Computed values

r2SCAN, from the elastic constants predicts that ScNi2Si3 (I4/mmm) has a longitudinal sound velocity v_l (polycrystalline average) of 7.34 km s⁻¹, a transverse elastic wave velocity v_t of the polycrystalline material of 4.14 km s⁻¹ and an elastic Debye temperature of 567 K.